- gaseous In(EtCp)Me2, name: (ethylcyclopentadienyl)dimethylindium: G0W0@ωB97X-D3(BJ)//ωB97X-D3(BJ) (remark: not checked against measurements) binding energy of occupied level 2 (counted from the highest, with levels of like energy grouped) 9.5 eV, binding energy of occupied level 3 (counted from the highest, with levels of like energy grouped) 11.0 eV, binding energy of occupied level 4 (counted from the highest, with levels of like energy grouped) 11.9 eV, binding energy of occupied level 5 (counted from the highest, with levels of like energy grouped) 12.8 eV, binding energy of occupied level 6 (counted from the highest, with levels of like energy grouped) 13.3 eV, binding energy of occupied level 7 (counted from the highest, with levels of like energy grouped) 13.7 eV
- BN [F-43m], Cr incorporated on the B sublattice (Cr_B), charge +1, spin 1, about Td symmetry, nucleus: B with 4 N at 1.54 to 1.57 Å, 2.62 Å from the atom with the most spin, mean of 12 alike: HSE quadrupole coupling eQVzz/h of ¹¹B -0.43 MHz, field-gradient asymmetry η 0.89, net spin on the atom (in its Voronoi cell) 0.011 electrons, net s spin on the atom (in its PAW sphere) 0.003 electrons, net p spin on the atom (in its PAW sphere) 0.008 electrons
- amorphous In-Ga oxide (In:Ga = 1:2), O atom (bonded to 3 Ga; 2.89 Å from the defect) at interstitial H (charge +1; as a hydroxyl; nearest metals Ga at 2.3 Å, Ga at 2.5 Å, Ga at 2.6 Å, In at 2.8 Å and In at 2.9 Å): HSE06 on r²SCAN geometries (remark: such values missed their lab check; a learned potential made the glass) quadrupole coupling C_Q of ¹⁷O 5.92 MHz
- HfZrO₄ [Pc], H-W pair (Hᵢ–W_Hf), μ_tot(q = 0) = 1 μB, μ_tot(q = -1) = 2 μB, q = -1 in a metastable atomic configuration: r²SCAN (remark: the carrier changes its orbital on the way; the host also self-traps holes; from an extrapolated curve; such barriers missed their lab check, and real ones can be far lower) Marcus capture barrier (hole capture at charge -1) 0.91 eV
- Ga-Zn-O in the amorphous phase (Ga:Zn at. ratio 1:2), Ga atom (bonded to 4 O; 3.85 Å from the defect) at interstitial H (charge -1; as H on metal; nearest metals Zn at 1.6 Å, Ga at 2.9 Å, Zn at 3.0 Å, Zn at 3.2 Å and Ga at 3.4 Å): LAK on r²SCAN geometries (remark: such values missed their lab check; a learned potential made the glass; usually not the lowest form at this charge) quadrupole coupling C_Q of ⁷¹Ga -18.2 MHz
- OH-terminated amorphous InGaZnO₄ (6.9 OH nm⁻²), band of the O-H stretch of OH bonded to Ga (2 modes per cell) at the reacting site before the step O-H* + O-AlCl2* → (O)2AlCl* + HCl (earlier: AlCl3 monomer binds at O-H and loses Cl as HCl), 1.2 nm² per periodic cell: GGA-PBEsol (remark: one small patch, and a learned potential made the glass; other bonds also changed, which the equation doesn't show) mean length of the stretching bonds 0.973 Å
- α-Al₂O₃, N-Ge pair (N_O–Ge_Al), charge -1, spin 1/2, about C1 symmetry, nucleus: O with 3 Al at 1.82 to 1.95 Å and 1 Ge at 2.21 Å, 2.21 Å from the atom with the most spin: PBEsol on HSE06 geometries (remark: this charge is never the stable one) isotropic ¹⁷O hyperfine coupling a -50.9 MHz, axial ¹⁷O hyperfine coupling b (A∥ = a + 2b) -8.48 MHz, quadrupole coupling eQVzz/h of ¹⁷O 2.19 MHz, net spin on the atom (in its Voronoi cell) 0.058 electrons
- HCOOH* → COOH* + H* on Ir(211) precovered with 1.6 hfac nm⁻², 1.82 nm² cell, hfac: hexafluoroacetylacetonate: harmonic transition-state theory on rev-vdW-DF2 (remark: this method missed its lab check on clean surfaces' barriers; the barrier may be too high, as the path starts above the reactants' lowest state; the path may rise further; only an estimate, as no saddle converged) log10 of the forward rate constant in s⁻¹ (200 °C) 6.5, log10 of the forward rate constant in s⁻¹ (300 °C) 7.5, log10 of the forward rate constant in s⁻¹ (400 °C) 8.2, log10 of the backward rate constant in s⁻¹ (300 °C, per site at unit coverages) 0.2
- polar orthorhombic (Pca21) HfO2 with Ce on 6.25% of the cation sites, clamped to the polar phase's (001) plane at +1% biaxial strain, in its own lowest orientation, one quasi-random Hf30Ce2O64 cell: GGA-PBEsol (remark: not checked against measurements) energy relative to the polar Pca21 film -4.5 meV per formula unit
- m-HfO₂, Y-Sn pair (Y_Hf–Sn_Hf), charge +1, spin 1, about C1 symmetry, nucleus: O with 3 Hf at 2.03 to 2.16 Å, 2.76 Å from the atom with the most spin: PBEsol on HSE06 geometries isotropic ¹⁷O hyperfine coupling a -2.35 MHz, axial ¹⁷O hyperfine coupling b (A∥ = a + 2b) -6.14 MHz, quadrupole coupling eQVzz/h of ¹⁷O -1.24 MHz, net spin on the atom (in its Voronoi cell) 0.078 electrons
- Co(0001) (FM state) with Pd on one Co site 4.0 Å deep: rev-vdW-DF2 height of Pd above the clean surface's top atoms -3.92 Å, displacement of Pd from the lattice site 0.05 Å, distance from Pd to the nearest Co 2.51 Å, Bader charge of Pd -0.44 e, change in the slab's magnetic moment -0.9 μB, largest displacement of a host atom 0.09 Å
- a shorted capacitor of wurtzite Ga0.67Sc0.33N (0001) between Al-ended RuAl(001) electrodes, 8 cation planes thick, ordered alloy with zigzag chains of the rarer cation, CsCl-type RuAl strained to fit the film, abrupt single-domain model, planes counted from the interface that the polarization points away from: r²SCAN+rVV10 (remark: not checked against measurements) density of states at the Fermi level in cation plane 7 0.020 per eV per cation, density of states at the Fermi level in cation plane 8 0.092 per eV per cation
- GaN, Mn-Ca pair (Mn_Ga–Ca_Ga), charge +1, spin 1, about Cs symmetry, nucleus: Mn with 4 N at 1.73 to 1.83 Å, part of the defect and with the most spin: PBEsol on HSE06 geometries net spin on the atom (in its Voronoi cell) 1.716 electrons
- 4H-SiC [P6₃mc], Si-Ga pair (Si_C–Ga_Si), 4H polytype, charge 0, spin 1/2, on the hexagonal site of Si and the quasi-cubic site of C, about Cs symmetry, nucleus: C with 4 Si at 1.86 to 1.89 Å, 6.19 Å from the atom with the most spin, mean of 2 alike: HSE isotropic ¹³C hyperfine coupling a 6.45 MHz, axial ¹³C hyperfine coupling b (A∥ = a + 2b) 3.16 MHz, net spin on the atom (in its Voronoi cell) 0.027 electrons, net s spin on the atom (in its PAW sphere) 0.002 electrons, net p spin on the atom (in its PAW sphere) 0.017 electrons
- CH₂CCHN on θ-CuAl₂(101), Al/Cu termination: rev-vdW-DF2 (remark: the surface itself rearranges) net Bader charge on the adsorbate -2.48 e, work function change on adsorption (one adsorbate per 1.41 nm²) -0.23 eV, highest harmonic wavenumber of the adsorbate 3092 cm-1
- Ru [P63/mmc], O-P pair (interstitial O and P on Ru's site), 96-site supercell, 1.67 Å apart, sharing no host neighbours, O beside 3 Ru: r²SCAN displacement of P off the lattice site 0.64 Å
- (110) face of bare tantalum, ordered monolayer of the phosphonic acid C12H24F3O3P (R-PO(OH)2 → RPO3H* + ½ H2, R = 12,12,12-trifluorododecyl), 3.26 molecules per square nanometre, with 1 in the computational cell: rev-vdW-DF2 (remark: this kind of calculation missed its lab check) monolayer thickness (from the uncoated surface's top atom to the molecules', not counting H) 13.1 Å
- (101) surface of α-cristobalite SiO₂ with a single-silanol density of 4.9 nm⁻², surface O atom (bonded to H and Si, and to Zr of the adsorbate; donating an H bond to O; 0.1 Å above the adsorbate-free surface's top heavy atom) beside the adsorbed product of the step O-Zr(NMe2)3* + O3 → O-Zr(NMe2)2(NMeCH2-OOOH)* (earlier: Zr(NMe2)4 binds at O-H and loses NMe2 as HNMe2), coverage 0.61 × 10¹⁴ cm⁻²: PBEsol ΔSCF on r²SCAN+rVV10 geometries (remark: its lab check passed, but had no case like this; the product may have lower forms) core-level O 1s binding energy (from the vacuum level of the adsorbate-free surface, calibrated to one measured line) 538.41 eV, core-level O 1s binding-energy shift (relative to the substrate's own line) 0.46 eV
- Ge dangling bond backed by two Si and one Ge near the interface of SiO₂ on relaxed Si₀.₂₅Ge₀.₇₅(001), 0.9 Å into the Si0.25Ge0.75 from interface 1, total charge 0, reaction: Ge-H + H2O → Ge-OH + H2: HSE (remark: one path at one site in one model; the reactants have a lower arrangement; not checked against measurements) energy of the initial state relative to the neutral passivated site alone and H2O in the gas 0.01 eV
- A-type La₂O₃, vacancy-Zr pair (v_O–Zr_La), charge 0, spin 1/2, on the O site with 4 La at a mean 2.39 Å, about Cs symmetry, nucleus: La with 7 O at 2.36 to 2.69 Å, 3.99 Å from the atom with the most spin, mean of 2 alike: DD-PBE0 on HSE06 geometries (remark: this charge is never the stable one) net spin on the atom (in its Voronoi cell) 0.005 electrons
- In-Zn-O in the amorphous phase (In:Zn at. ratio 1:3), Zn atom (bonded to 5 O; to 4 O without the defect; 2.28 Å from the defect) at an O vacancy (charge +2; the missing O was bonded to 3 In and 1 Zn; nearest metals In at 2.0 Å, Zn at 2.3 Å, In at 2.4 Å, In at 2.7 Å and In at 3.5 Å): r²SCAN (remark: not checked against measurements; a learned potential made the glass; includes a lasting rearrangement of the glass; without the cell's charged background, about 0.2 eV higher per unit of positive charge; with the core hole its sign may differ) initial-state Zn 1s binding-energy shift (relative to its element's mean in the defect-free film) -0.04 eV, initial-state Zn 1s binding-energy shift (relative to the same atom without the defect) -0.24 eV
- reaction Al(EtCp)Cl2* → Al(EtCp)Cl* + Cl* on Al-terminated Ni2Al3(10-11): harmonic transition-state theory on r²SCAN+rVV10//rev-vdW-DF2 (remark: the same calculation in rev-vdW-DF2 missed its lab check on barriers) log10 of the forward rate constant in s⁻¹ (200 °C) 9.4, log10 of the forward rate constant in s⁻¹ (300 °C) 9.7, log10 of the forward rate constant in s⁻¹ (400 °C) 10.0, log10 of the backward rate constant in s⁻¹ (300 °C, per site at unit coverages) 8.9, log10 of the reaction probability per collision from the gas (300 °C) 0.0
- RuSi [Pm-3m], Li solute, chemical potentials bounded by the elemental phases or spontaneous vacancy formation, competing compounds not considered: RPBE on r²SCAN geometries (remark: the same calculation in r2SCAN missed its lab check; may not be converged with the cell's size; this route is in doubt) equilibrium activation energy of diffusion by Si vacancies, from its most stable site (Ru-rich) 2.41 eV, equilibrium activation energy of diffusion by Si vacancies, from its most stable site (Si-rich) 2.88 eV
- added hydrogen atom in amorphous TaC, ensemble average over cells, no zero-point contribution: PBEsol on rescaled r²SCAN geometries (remark: not checked against measurements; the glass itself settled at a site, which makes this unsure; for H in metallic glasses such barriers are mostly above the measured ones; a learned potential made the glass) activation energy of diffusion 1.42 eV
- a single Na adatom on Mo(110): RPBE (remark: the same calculation in r2SCAN+rVV10 missed its lab check on metal adatoms) adsorption energy from the free atom (negative if bound) -1.843 eV
- CaNiIn₄ [Cmcm], (001) single crystal, transport along [100], fully diffuse surface scattering (p = 0): r²SCAN + a Boltzmann size-effect model (remark: not checked against measurements; its bulk resistivity comes from a calculation that missed its lab check) square-wire resistivity at 295 K (5 nm wide) 31.7 μΩ cm, square-wire resistivity at 295 K (10 nm wide) 20.6 μΩ cm, square-wire resistivity at 295 K (20 nm wide) 14.9 μΩ cm
- reaction Si(OSiH₃)₂(OH)-OSiH₃ + HF + HCl (aq, Si-O cleavage, SiO₂ cluster model), 1 M pre-complexed etchant, +3 explicit H2O, associative route: PBE0-D3(BJ)/SMD//B3LYP-D4 (remark: this method missed its lab check) Gibbs energy of the second intermediate relative to the separated reactants (adduct, 25 °C) 56.8 kJ/mol, Gibbs energy of the third transition state relative to the separated reactants (H transfer, 25 °C) 55.3 kJ/mol
- amorphous In-Zn oxide (In:Zn = 1:1), In atom (with a share of the trapped electrons; neighbours O at 2.12, 2.13, 2.14 and 2.24 Å; nearest metal Zn at 2.66 Å; 3.12 Å from the defect) at interstitial H (charge -1; as a hydroxyl; nearest metals In at 2.5 Å, In at 2.7 Å, In at 2.8 Å, In at 2.8 Å and In at 3.1 Å): LAK ΔSCF on r²SCAN geometries (remark: not checked against measurements; a learned potential made the glass; it may ionize in a larger cell; metals trap two of the electrons, and in HSE06 such forms are almost never as stable as charge +1; without the cell's charged background, about 0.2 eV higher per unit of positive charge) core-level In 3d binding-energy shift (relative to its element's mean in the defect-free film) -0.82 eV
- TiSi₂O₆ with an amorphous structure, one CO molecule, most favorable site in one cell, center to nearest glass atom 2.5 Å before insertion, shortest contact after insertion 2.41 Å for C–Ti: rev-vdW-DF2 on r²SCAN+rVV10 geometries (remark: not checked against measurements; a learned potential made the glass; bonds of the glass change; counted from a lower form of the glass) solution energy (from the free gas, negative if bound) -0.33 eV
- Ga-Zn-O in the amorphous phase (Ga:Zn at. ratio 2:1), H atom (neighbours Ga at 1.59 Å (which has 4 O); nearest O at 2.54 and 2.71 Å) at interstitial H (charge -1; as H on metal; nearest metals Ga at 1.6 Å, Zn at 2.5 Å, Zn at 3.0 Å, Zn at 3.1 Å and Zn at 3.2 Å): HSE06 on r²SCAN geometries (remark: such values missed their lab check, which had only other elements; a learned potential made the glass; usually not the lowest form at this charge) quadrupole coupling C_Q of ²H 0.067 MHz, field-gradient asymmetry η 0.08
- amorphous indium gallium zinc oxide with an atomic ratio of In:Ga:Zn = 3:1:1, O atom (bonded to 4 In at 2.12 to 2.25 Å), melt-quench model no. 8, without defects: r²SCAN (remark: such values missed their lab check; a learned potential made the glass; the sign means little, as η is near 1) quadrupole coupling C_Q of ¹⁷O -3.31 MHz, field-gradient asymmetry η 0.95
- rutile SnO2 [P42/mnm], Ru on Sn's site, charge 0, spin 1, about D2h symmetry, nucleus: O with 1 Ru at 2.01 Å and 2 Sn at 2.07 Å, 2.01 Å from the atom with the most spin, mean of 4 alike: DD-PBE0 on HSE06 geometries isotropic ¹⁷O hyperfine coupling a -2.10 MHz, axial ¹⁷O hyperfine coupling b (A∥ = a + 2b) -5.82 MHz, quadrupole coupling eQVzz/h of ¹⁷O 6.09 MHz, net spin on the atom (in its Voronoi cell) 0.058 electrons